Computed values

Formula, Case, Functional, Remark, Result
Ge(100) (2×1) reconstructed surface with every dimer atom capped by one H, "reaction Ge-H* + BCl3 → Ge-Cl* + BHCl2, surface cell area 1.28 nm²", ωB97M-V//r2SCAN+rVV10 with a CCSD(T) cluster correction, r2SCAN+rVV10 missed its lab check on barriers, transition-state energy (relative to the separated reactants) 0.31 eV
"AB-type thermal ALD process for TaSi2 on Si-terminated TaSi2(10-12) (A = Ta(N(CH3)2)5, B = Si2H6)", "doses: 10 Pa for 2 s then 100 Pa for 10 s, with 5 s purges", a mean-field microkinetic model on r2SCAN+rVV10//rev-vdW-DF2 (worse than guessing on published processes), "this model missed its lab check; the model has no sink for the precursor's carbon, so any that stays limits growth; saturation is unsure, as dense layers rebuild the surface; no growth of TaSi2, with solid Si3N4 favoured; that may be false, as this functional puts deposition too far uphill", net Si growth per cycle (100 °C) 0.00 atoms/nm²; net Ta growth per cycle (100 °C) 0.00 atoms/nm²; net Si growth per cycle (200 °C) 0.00 atoms/nm²; net Ta growth per cycle (200 °C) 0.00 atoms/nm²
"SiOCH model surface of methylated a-SiO2 (2.8 Si-CH3/nm², 1.4 OH/nm²)", "reaction O-H* + Hf(NMe2)4 → O-Hf(NMe2)3* + HNMe2 (Hf(NMe2)4 = tetrakis(dimethylamido)hafnium) at a full inhibitor layer of bis(dimethylamino)dimethylsilane (bound by SiMe2(NMe2)2 + H* → SiC4H12N* + C2H7N; 0.7 per nm²), supercell area 1.45 nm², p_gas = 10 Pa", transition-state theory on rev-vdW-DF2//r2SCAN+rVV10, not checked against measurements; one patch of a glass that a learned potential made; the slab may have a lower form; with estimated vibrations, Arrhenius activation energy of desorption of the gaseous product (250 °C) 0.54 eV; log10 of the rate constant of desorption of the gaseous product in s⁻¹ (250 °C) 12.5
"Cu2O(100) model of the Cu native oxide, with 5.6 bridging OH sites per nm²", "reaction O-[C6H11]* + Hf(NMe2)4 → O-Hf(NMe2)3* + [C6H11]NMe2 (Hf(NMe2)4 = tetrakis(dimethylamido)hafnium) at a full inhibitor layer of 3-hexyne (bound by hexyne + H* → C6H11*; 2.8 per nm²), less one molecule per cell,, surface cell area 1.43 nm²", rev-vdW-DF2//r2SCAN+rVV10, not checked against measurements, reaction energy (from the separated reactants to the adsorbed products) 0.85 eV
Zn/1H-WS2 free-standing monolayer with two adjacent top-face S monovacancies (one Zn atom), -, HSE06+rVV10 on r2SCAN+rVV10 geometries, not checked against measurements; assumes that the spin changes freely, barrier to pass through the sheet from where it lands (from above) 4.11 eV; barrier to pass through the sheet from where it lands (from below) 3.48 eV
isolated neutral Ti–Os diatomic system, "lowest state found, head-on (180° c.m. scattering), c.m. energies", scalar-relativistic ωB97M-V, not checked against measurements, distance of closest approach (at 300 eV) 0.841 Å; distance of closest approach (at 1000 eV) 0.628 Å; distance of closest approach (at 3000 eV) 0.4497 Å
Hf(NMe2)4 adsorbed on a free monolayer of h-BN, "undissociated, 0.74 molecules/nm²", rev-vdW-DF2//r2SCAN+rVV10, not checked against measurements, adsorption energy (negative if bound) -0.58 eV
monoclinic (P21/c) ZrO2 with N on 1.56% of the anion sites and F on 1.56% of the anion sites, "Zr32O62NF supercell, zero stress", DFT-r2SCAN, not checked against measurements, shortest edge of the pseudocubic cell 5.164 Å; middle edge of the pseudocubic cell 5.220 Å; longest edge of the pseudocubic cell 5.340 Å